{"formula": "Mo2Re2S5TeSe2", "sg": "Pm", "xc": "r2SCAN+rVV10+SOC", "remark": "doubtful: it includes the strain energy of another functional's geometry", "energy of mixing from Mo2Re2S5Te3 and Mo2Re2S5Se3 in the Pm structure [meV/atom]": 11.76}